| Crystal | Symmetry | System | Functional | Remark | Result |
|---|---|---|---|---|---|
| hydroxylated monoclinic ZrO2(-111), with 4.5 bridging OH per nm² | - | C atom (bonded to 3 H and N; one of 8 alike) of intact adsorbed Ti(NMe2)4, coverage 0.75 per nm² | PBEsol ΔSCF on r2SCAN+rVV10 geometries | not checked against measurements; a bond of the surface opens | C 1s core-level shift vs. C bonded to 3 H and N in gas-phase Ti(NMe2)4, averaged over 8 such atoms -0.84 eV |
| H/Si(100)-(2×1) (1 ML, one H per dimer atom) | - | C atom (in C5H12CuNO; bonded to 3 H and N; one of 2 alike) of the adsorbed product of the step Si-H* + Cu(dmap)2 → Si-Cu(dmap)* + Hdmap (dmap = 1-dimethylamino-2-propoxo), at a coverage of 0.85/nm² | PBEsol ΔSCF on r2SCAN+rVV10 geometries | not checked against measurements; the product may have lower forms | C 1s chemical shift referenced to the carbon atom bonded to 4 H in the free CH4 molecule -0.26 eV |
| Ir(111) (clean surface) | - | C atom (in C10H9Co2O4; bonded to 3 H and C; one of 3 alike) of reacted dicobalt hexacarbonyl tert-butylacetylene (split into C10H9Co2O4 (on Ir), 2 × CO (on Ir) and H (on Ir)), at a coverage of 0.63/nm² | PBEsol ΔSCF on r2SCAN+rVV10 geometries | not checked against measurements; other products may be lower; a charge-transfer final state, so the main line may lie higher | core-level C 1s binding-energy shift (relative to C bonded to 3 H and C in gaseous CCTBA, after adding the adsorbate-free surface's work function) -1.28 eV |
| Ru(0001) (clean surface) | - | C atom (in C9H15Pt; bonded to 3 H and Pt; one of 3 alike) of the adsorbed product of the step Pt(MeCp)Me3 → C9H15Pt* + H* (Pt(MeCp)Me3 dissociates at a C-H bond of the ring's methyl), at a coverage of 0.99/nm² | PBEsol ΔSCF on r2SCAN+rVV10 geometries | not checked against measurements; the product may have lower forms; a charge-transfer final state, so the main line may lie higher | C 1s XPS chemical shift vs. C bonded to 3 H and Pt in gas-phase (MeCp)PtMe3 (adsorbate-free surface work function added) 0.25 eV |
| bare Co(0001) | - | C atom (in C5MoO5; bonded to O and Mo, and to 3 Co of the surface) of the adsorbed product of the step Mo(CO)6 → Mo(CO)5* + CO*, coverage 1.19 per nm² | RPBE ΔSCF on r2SCAN+rVV10 geometries | not checked against measurements; the product may have lower forms | C 1s core-level shift (work function of the adsorbate-free surface added) with respect to C bound to O and Mo in gaseous molybdenum hexacarbonyl -3.06 eV |
| bare, unpassivated (101) surface of the anatase polymorph of TiO2 | - | C atom (in C6H14N; bonded to 3 H and C; one of 4 alike) of the adsorbed product of the step SiH3* → SiH2* + H* (earlier: SiH3(NiPr2) dissociates at its bond to NiPr2), at a coverage of 0.86/nm² | r2SCAN ΔSCF on r2SCAN+rVV10 geometries | not checked against measurements; the product may have lower forms | C 1s core-level shift (CLS) from the line of C with bonds to 3 H and to C in gas-phase SiH3(NiPr2) -0.70 eV; initial-state C 1s CLS vs. C with 3 H and one C as nearest neighbors in SiH3(NiPr2) vapor 0.46 eV; ΔBE_final-state(C 1s) vs. C bonded to 3 H and C in SiH3(NiPr2)(g) -1.16 eV |
| cubic AlAs | - | silicon-carbon pair (Si_Al–C_As), charge 0, atom: C with 1 Si at 1.90 Å and 3 Al at 2.08 Å, part of the defect | HSE06 ΔSCF on r2SCAN geometries | such values missed their lab check; one k-point can split like atoms by about 0.3 eV | C 1s core-level binding energy shift relative to substitutional C on the As site in charge state -1 0.99 eV |
| amorphous Al2O3 with 7.2 OH per nm² | - | C atom (bonded to 2 H, C and P) of intact adsorbed BuPO3H2, coverage 0.45 per nm² | r2SCAN ΔSCF on r2SCAN+rVV10 geometries | not checked against measurements; one small patch, and a learned potential made the glass; the surface is metastable, as it has a lower form | core-level C 1s binding-energy shift (relative to C bonded to 2 H, C and P in gaseous BuPO3H2) -0.16 eV; initial-state part of the C 1s shift (relative to C bonded to 2 H, C and P in gaseous BuPO3H2) 0.52 eV; final-state (screening) part of the C 1s shift (relative to C bonded to 2 H, C and P in gaseous BuPO3H2) -0.68 eV |
| gaseous isobutene | - | C atom (bonded to 2 H and C), isolated gas-phase molecule | CCSD(T) with a fixed core hole on r2SCAN+rVV10 geometries | - | C 1s chemical shift referenced to the carbon atom bonded to 4 H in the free CH4 molecule -0.91 eV |
| gaseous thiophene | - | C atom (bonded to H, C and S; one of 2 alike), isolated gas-phase molecule | all-electron r2SCAN ΔSCF on r2SCAN+rVV10 geometries | - | C 1s chemical shift referenced to the carbon atom bonded to 4 H in the free CH4 molecule -0.14 eV |
| hydroxylated monoclinic HfO2(-111), with 2.3 terminal OH and 2.3 bridging OH per nm² | - | C atom (bonded to 3 H and Si; one of 3 alike) of intact adsorbed SiMe3(OH), coverage 0.76 per nm² | PBEsol ΔSCF on r2SCAN+rVV10 geometries | not checked against measurements | core-level C 1s binding-energy shift (relative to C bonded to 3 H and Si in gaseous SiMe3(OH)) -0.53 eV |
| clean RuAl(110) surface | - | C atom (bonded to 3 C and Ru; C-C 1.41 to 1.49 Å, C-Ru 2.28 Å) of intact adsorbed (2,4-dimethylpentadienyl)(ethylcyclopentadienyl)ruthenium, at a coverage of 1.00/nm² | PBEsol ΔSCF on r2SCAN+rVV10 geometries | not checked against measurements; partly dissociated, with a bond stretched by over 18% | core-level C 1s binding-energy shift (relative to C bonded to 3 C and Ru in gaseous Ru(EtCp)(dmpd), 1.42, 1.43, 1.50 and 2.23 Å from its heavy neighbours, after adding the adsorbate-free surface's work function) -0.63 eV |
| Ge(100)-(2×1), with one OH and one H on each dimer, and every OH on the same side of the row | - | C atom (in C2H4; bonded to 2 H and C, and to Ge of the surface; one of 2 alike) of reacted C2H4 (inserted into a surface Ge-Ge bond), coverage 0.78 per nm² | r2SCAN ΔSCF on r2SCAN+rVV10 geometries | not checked against measurements; other products may be lower | C 1s core-level shift (CLS) from the line of C with bonds to 2 H and to C in gas-phase C2H4 -1.95 eV; initial-state C 1s CLS vs. C with 2 H and one C as nearest neighbors in C2H4 vapor 0.76 eV; ΔBE_final-state(C 1s) vs. C bonded to 2 H and C in C2H4(g) -2.71 eV |
| bare hexagonal La2O3(0001) surface | - | C atom (in C4F3; bonded to 2 C and F) of reacted hexafluorobutadiene (split into 3 × F (on La) and C4F3 (on La and O)), at a coverage of 0.83/nm² | HSE06 ΔSCF on r2SCAN+rVV10 geometries | not checked against measurements; other products may be lower; a little less sure, as it converged slowly | core-level C 1s binding-energy shift relative to C bonded to 2 C and F in gaseous C4F6 -1.82 eV |
| clean bixbyite In2O3(111) surface | - | C atom (bonded to 3 H and C; 1.5 Å above the adsorbate-free surface's top heavy atom) of intact adsorbed Hf(NEtMe)4, at a coverage of 0.56/nm² | r2SCAN ΔSCF on r2SCAN+rVV10 geometries | not checked against measurements | C 1s binding energy shift relative to C bonded to 3 H and one C in gas-phase Hf(NEtMe)4 0.35 eV; C 1s initial-state shift with respect to C bound to 3 H and C in the gas-phase Hf(NEtMe)4 molecule 1.68 eV; C 1s core-level shift, final-state (screening) term, referenced to C bound to 3 H and C in gaseous TEMAH -1.33 eV |
| amorphous SiO2 with 4.1 OH per nm² | - | C atom (in a molecule with no bond to the surface; bonded to H, 2 C and Hf; one of 8 alike) of intact adsorbed Hf(MeCp)2Me(OMe), coverage 0.69 per nm² | PBEsol ΔSCF on r2SCAN+rVV10 geometries | not checked against measurements; one small patch, and a learned potential made the glass; the surface is metastable, as it has a lower form | core-level C 1s binding-energy shift (relative to C bonded to H, 2 C and Hf in gaseous Hf(MeCp)2Me(OMe), a mean over 8 such atoms) 0.17 eV |
| hydroxylated rutile SnO2(110), with 4.7 terminal OH and 4.7 bridging OH per nm² | - | C atom (in C4H10Ga; bonded to 3 H and C; one of 2 alike) of the adsorbed product of the step O-H* + GaEt3 → O-GaEt2* + C2H6, coverage 0.78 per nm² | r2SCAN ΔSCF on r2SCAN+rVV10 geometries | not checked against measurements; the product may have lower forms | C 1s chemical shift ΔEb against C with 3 H and one C as neighbours in triethylgallium vapour -0.83 eV; initial-state part of the C 1s shift (relative to C bonded to 3 H and C in gaseous GaEt3) 0.15 eV; final-state contribution to the C 1s core-level binding-energy shift relative to C bonded to 3 H and C in gas-phase GaEt3 -0.98 eV |
| 4H-SiC | #186 | complex of a carbon interstitial and a vanadium-for-silicon substitution, 4H polytype, charge -1, on the Si site with 4 C at 1.88 to 1.89 Å and the C site with 4 Si at 1.89 Å, atom: C with 3 Si at 1.81 to 1.83 Å and 1 V at 2.01 Å, 2.0 Å from the defect | PBEsol ΔSCF on r2SCAN geometries | such values missed their lab check | C 1s XPS chemical shift vs. the equivalent site in the defect-free crystal -1.28 eV; C 1s BE shift referenced to the mean over C sites in the pristine host -1.30 eV |
| 4H-SiC(11-20) with an overlayer of SiO2 | - | C atom (bonded to 1 H at 1.09 Å and 3 Si at 1.79 to 1.84 Å; bonded to the added H; 1.0 Å into the 4H-SiC from the interface) at N on C's site with added H (charge 0; 2.1 Å into the 4H-SiC from the interface) in a stack | PBEsol ΔSCF on HSE06 geometries | atoms' shifts narrowly missed their lab check; one small model of the interface | C 1s CLS vs. the same atom with the defect absent -1.63 eV; initial-state contribution to the C 1s core-level shift relative to the same atom without the defect -1.78 eV; final-state relaxation contribution to the C 1s BE shift vs. the same atom with no defect 0.15 eV |
| bare W(110) | - | C atom (in C5H4; bonded to 2 C, and to 2 W of the surface) of the adsorbed product of the step C5H5* → C5H4* + H* (earlier: Cp is adsorbed alone), coverage 0.88 per nm² | PBEsol ΔSCF on r2SCAN+rVV10 geometries | not checked against measurements; the product may have lower forms | core-level C 1s binding-energy shift (relative to C bonded to H and 2 C in gaseous CpH, C-C 1.35 to 1.46 Å, after adding the adsorbate-free surface's work function) -1.27 eV |
| bare TiN(100) | - | C atom (bonded to 3 H and C; one of 4 alike) of intact adsorbed Hf(NEtMe)4, coverage 0.56 per nm² | r2SCAN ΔSCF on r2SCAN+rVV10 geometries | not checked against measurements; the hole is probably overscreened in this small cell; a charge-transfer final state, so the main line may lie higher | core-level C 1s binding-energy shift (relative to C bonded to 3 H and C in gaseous Hf(NEtMe)4, after adding the adsorbate-free surface's work function) -1.04 eV; final-state (screening) part of the C 1s shift (relative to C bonded to 3 H and C in gaseous Hf(NEtMe)4, after adding the adsorbate-free surface's work function) -1.50 eV |
| zinc-blende ZnS(110) with mixed molecular and dissociated H2S, one per top Zn, one third as SH and H | - | C atom (in C2H6S; bonded to 2 H, C and S) of reacted EtSH (bonded to the surface, from which H2S came loose), at a coverage of 0.82/nm² | r2SCAN ΔSCF on r2SCAN+rVV10 geometries | not checked against measurements; the surface is metastable, as it has a lower form; other products may be lower | C 1s XPS binding-energy shift relative to C bonded to 2 H, C and S in gas-phase C2H5SH -1.12 eV; initial-state part of the C 1s shift (relative to C bonded to 2 H, C and S in gaseous EtSH) 0.46 eV; final-state (screening) part of the C 1s shift (relative to C bonded to 2 H, C and S in gaseous EtSH) -1.58 eV |
| Ta(110) (clean surface) | - | C atom (in C6H18N3Ti; bonded to 3 H and N; C-N 1.47 Å; one of 5 alike) of the adsorbed product of the step Ti(NMe2)4 → Ti(NMe2)3* + NMe2*, at a coverage of 0.81/nm² | RPBE ΔSCF on r2SCAN+rVV10 geometries | not checked against measurements; the product may have lower forms | core-level C 1s binding-energy shift (relative to C bonded to 3 H and N in gaseous Ti(NMe2)4, a mean over 8 such atoms, after adding the adsorbate-free surface's work function) -0.51 eV |
| β-Si3N4 (0001) facet functionalized with NH2 at 6.0/nm² and NH at 6.0/nm² | - | C atom (in C4H13N2Si; bonded to 3 H and C; one of 3 alike) of the adsorbed product of the step N-SiH2(NHtBu)* + NH2 → N-SiH(NH2)(NHtBu)* + H (earlier: SiH2(NHtBu)2 binds at N-H and loses NHtBu as tBuNH2), at a coverage of 0.67/nm² | HSE06 ΔSCF on r2SCAN+rVV10 geometries | not checked against measurements; the product may have lower forms | core-level C 1s binding-energy shift (relative to C bonded to 3 H and C in gaseous SiH2(NHtBu)2) -1.06 eV |
| bare Cu(111) | - | C atom (bonded to N and 3 C) of intact adsorbed tBuNH2, coverage 1.14 per nm² | PBEsol ΔSCF on r2SCAN+rVV10 geometries | not checked against measurements; the hole is probably overscreened in this small cell | core-level C 1s binding-energy shift (relative to C bonded to N and 3 C in gaseous tBuNH2, after adding the adsorbate-free surface's work function) -0.15 eV |
| clean GaN(10-10) surface | - | C atom (in C2H5; bonded to 3 H and C; 2.7 Å above the adsorbate-free surface's top heavy atom) of reacted AlEt3 (split into C2H5Al (on Ga and N) and 2 × C2H5 (on Ga)), at a coverage of 1.01/nm² | PBEsol ΔSCF on r2SCAN+rVV10 geometries | not checked against measurements; other products may be lower | EB(C 1s) − EB(C 1s of C bonded to 3 H and C in gaseous AlEt3) -1.07 eV |
| Mo(110) (clean surface) | - | C atom (bonded to H, 2 C and Hf, and to Mo of the surface) of intact adsorbed HfCp(NMe2)3, at a coverage of 0.89/nm² | RPBE ΔSCF on r2SCAN+rVV10 geometries | not checked against measurements; partly dissociated, with a bond stretched by over 18% | core-level C 1s binding-energy shift (relative to C bonded to H, 2 C and Hf in gaseous HfCp(NMe2)3, after adding the adsorbate-free surface's work function) -1.37 eV |
| Si0.5Ge0.5(100)-(2×1):Cl with one Cl per dimer atom | - | C atom (in C5H5; bonded to 2 C, and to Si of the surface) of reacted MgCp2 (turned into C10H10ClMg (with Cl from the slab, on Cl and Si)), at a coverage of 0.82/nm² | HSE06 ΔSCF on r2SCAN+rVV10 geometries | not checked against measurements; one random arrangement of the alloy; other products may be lower; less sure, as electrons probably drifted into a level that the hole pulls down | chemical shift of the C 1s binding energy against C with H, 2 C and Mg neighbours in magnesocene vapour -0.63 eV |
| hydroxylated wurtzite ZnO(10-10), with 3.0 terminal OH, 3.0 bridging OH and 3.0 H2O per nm² of surface | - | C atom (in C5H7O2; bonded to O and 2 C; one of 2 alike) of reacted acetylacetone (enol) (split into C5H7O2 (on Zn) and H (on O)), at a coverage of 0.75/nm² | r2SCAN ΔSCF on r2SCAN+rVV10 geometries | not checked against measurements; other products may be lower; less sure, as electrons probably drifted into a level that the hole pulls down | C 1s CLS relative to the C bonded to O and 2 C in gas-phase acetylacetone (Hacac), with C–O bond 1.25 Å and C–C bonds 1.43 to 1.50 Å -1.25 eV; final-state (screening) part of the C 1s shift (relative to C bonded to O and 2 C in gaseous Hacac, C-O 1.25 Å, C-C 1.43 to 1.50 Å) -1.33 eV |
| bare TiSi2 (001) substrate (C54 phase) | - | C atom (bonded to 2 C and N; one of 2 alike) of intact adsorbed benzotriazole, at a coverage of 0.64/nm² | PBEsol ΔSCF on r2SCAN+rVV10 geometries | not checked against measurements; the thin slab distorts; the surface is metastable, as it has a lower form | core-level C 1s binding-energy shift (relative to C bonded to N and 2 C in gaseous benzotriazole, a mean over 2 such atoms, after adding the adsorbate-free surface's work function) -1.98 eV |
| clean GaAs(110) surface | - | C atom (bonded to 3 H and Si; one of 6 alike) of intact adsorbed SiMe3(NHSiMe3), at a coverage of 0.74/nm² | PBEsol ΔSCF on r2SCAN+rVV10 geometries | not checked against measurements | core-level C 1s binding-energy shift (relative to C bonded to 3 H and Si in gaseous SiMe3(NHSiMe3)) 0.00 eV |
| OH-terminated amorphous InGaZnO4 (6.9 OH nm⁻²) | - | C atom (in C2H6AlO; bonded to 2 H, C and Al) of the adsorbed product of the step O-AlEt2* + H2O → O-AlEt(OH)* + C2H6 (earlier: AlEt3 monomer binds at O-H and loses Et as C2H6), at a coverage of 0.86/nm² | HSE06 ΔSCF on r2SCAN+rVV10 geometries | not checked against measurements; one small patch, and a learned potential made the glass; the surface is metastable, as it has a lower form; the product may have lower forms | carbon 1s core-electron binding energy shift (ΔCEBE) from C bonded to 2 H, C and Al in an isolated Al(C₂H₅)₃ molecule -1.51 eV |